DFT results

| compound | space group | system | method | remark | result | observed |
|---|---|---|---|---|---|---|
| Si$_7$Ge | P-43m, No. 215 | $\mathrm{As_{Ge}}$ center, on 1 of 4 sublattice sites | DFT-HSE06 | - | theoretical widest gap near the Fermi level 0.775 eV; theoretical gap between filled and empty levels 0.000 eV | - |
| Ge$_3$Sn$_2$SiN$_8$ | R-3m, No. 166 | - | PET-OMAD-S (machine-learned potential) | - | volume 11 Å³ per atom | - |
| GeBi$_2$S$_2$Te$_2$ | R3m, No. 160 | two-dimensional (2D) nanosheet, 2-layer slab | rev-vdW-DF2 | doubtful | work function 5.5 eV | - |
| beta-NaFeO2-type LiGaS$_2$ (100) | - | 13.1 Å thick layer | PBE+D3(BJ) | - | theoretical smallest direct gap 2.433 eV | bulk LiGaS2 (Pna21): band gap = 4.15 eV |
| Sc3Al2N5 | Immm | - | DFT-r2SCAN | - | bulk modulus 231 GPa | - |
| FeSe | P6$_3$/mmc, No. 194 | $\mathrm{As_{Se}}$ center, 6.25% As-doped | DFT-PBEsol | - | density of states within about 0.4 eV of the Fermi level 1.043 states/eV per atom; spin polarisation near the Fermi level -27.99 %; net spin moment of the cell 25.45 μB; largest spin moment on one atom 1.785 μB | - |
| HfTaSe$_4$ | - | $\mathrm{Cl_{Se}}$ center (next to 1 Hf and 2 Ta) in a sheet, 12.5% Cl-doped | DFT-PBEsol | doubtful | work function 5.0 eV | - |
| Sn$_3$CSi$_{12}$ | I-4m2, No. 119 | - | DFT-r2SCAN | - | density of states within about 0.4 eV of the Fermi level 0.138 states/eV per atom; energy of mixing from SnSi3 and CSi3 in the P-4m2 structure 127.4 meV/atom | - |
| wurtzite ZnS | - | $\mathrm{P_{S}}$ center, 25% P-doped | DFT-PBE | - | lattice constant a 3.798 Å; lattice constant c 6.464 Å; mean distance from the doped site to its 4 nearest neighbours 2.393 Å; change in volume per atom -0.090 % | - |
| Pd2Si | P31m | Zn substituting for Si (site 2 of 2), 1 in 9 | DFT-r2SCAN | - | lattice constant a 6.466 Å; lattice constant c 3.545 Å; mean distance from the doped site to its 9 nearest neighbours 2.545 Å; change in volume per atom 0.788 % | - |
| In2GaAlP4 | P3m1 | (11-20) surface, 10.1 Å film | DFT-r2SCAN | - | ionization potential 5.6 eV | - |
| L12 FeNi3 | Pm-3m | (111) surface, 8.1 Å film | SevenNet-0 (machine-learned potential) | - | surface energy 1.7 J/m² | - |
| TaTiAl$_6$ | P-6m2, No. 187 | neutral $\mathrm{Ti_{Al}}$ center (site 1 of 2), 24-atom supercell, referenced to the pure elements | DFT-PBEsol | - | formation energy -0.3 eV | - |
| In$_2$AsSb | P-4m2, No. 115 | neutral $\mathrm{V_{As}}$ center, 32-atom supercell, referenced to the pure elements | PBE+D3 | doubtful: it includes the strain energy of another functional's geometry | formation energy 2.4 eV | - |
| L10 PtFe (110) | P4/mmm, No. 123 | 7.6 Å thick layer | AM05 | doubtful: it includes the strain energy of another functional's geometry | surface energy 2.7 J/m² | - |
| InGaAs2 | C2 | (100) surface, 8.4 Å film | DFT-PBEsol | - | electron affinity 3.9 eV | - |
| RbAlO$_2$ (010) | Pna2$_1$, No. 33 | 11.9 Å thick layer | DFT-PBE | - | ionization potential 4.5 eV | - |
| Sn$_2$GeSe$_6$ | R-3, No. 148 | - | PBE+D3(BJ) | - | formation energy -0.3 eV per atom | - |
| L12 TiPd$_3$ (111) | Pm-3m, No. 221 | 4.5 Å thick layer | DFT-PBEsol | - | mean distance to the nearest neighbour 2.519 Å; distance between the film's outermost nuclei 2.281 Å; shortest distance between two atoms 2.519 Å | - |
| AlInGaPSb$_2$ (110) | C222$_1$, No. 20 | 5.7 Å thick layer | PBE0@PBE | - | ionization potential 5.1 eV | - |
| WMoO$_5$ (010) | Amm2, No. 38 | 9.3 Å thick layer | DFT-r2SCAN | - | density of states within about 0.2 eV of the Fermi level 0.301 states/eV per atom | - |
| Bi2SSeTe | R3m | - | PBE+D3 | - | theoretical band gap 0.2 eV | - |
| ε-FeSi-type NiSi (001) | - | 9.0 Å thick layer | SevenNet-l3i5 (machine-learned potential) | - | surface energy 0.8 J/m² | - |
| MoReS$_4$ | C2/m, No. 12 | - | rev-vdW-DF2 | - | volume 18 Å³ per atom | - |
| In$_2$SeS | Cm, No. 8 | two-dimensional (2D) nanosheet, 2-layer slab | PBE+D3(BJ) | - | hole mass (harmonic mean over directions) 2.543 m_e | - |
| Sn$_2$PbSiGe$_4$ | Pm, No. 6 | $\mathrm{Bi_{Sn}}$ center (next to 4 Ge), 25% Bi-doped | DFT-PBEsol | - | density of states within about 0.4 eV of the Fermi level 0.282 states/eV per atom | - |
| HfZrCN | P4/mmm, No. 123 | neutral $\mathrm{V_{Zr}}$ center, 32-atom supercell | DFT-PBEsol | - | mean outward shift of the defect site's first shell of neighbours 0.070 Å; largest shift of a host atom 0.082 Å | - |
| MoAlB MAB phase | Cmcm | neutral Al vacancy, 30-atom cell, from the pure elements | PET-OMAD-S (machine-learned potential) | - | formation energy 1.3 eV | - |
| Ga$_2$SeS | P3m1, No. 156 | two-dimensional (2D) nanosheet, 1L | HSE06@PBE | doubtful | ionization potential 6.6 eV | - |
| ZrSn$_2$S$_6$ | - | two-dimensional (2D) nanosheet | DFT-PBE | - | mean distance to the nearest neighbour 2.595 Å; height between the outermost atoms 2.938 Å; lattice constant a 6.428 Å; mean distance from Sn to its 6 nearest neighbours 2.593 Å | - |
| LiMg$_2$Pt | Fm-3m, No. 225 | - | WC | - | density of states within about 0.2 eV of the Fermi level 0.366 states/eV per atom; mean Fermi velocity 8.123 10⁵ m/s | - |
| Li$_3$PSe$_2$S$_2$ | Fmm2, No. 42 | - | DFT-PBE | - | mean distance from Se to its nearest neighbour 2.233 Å | - |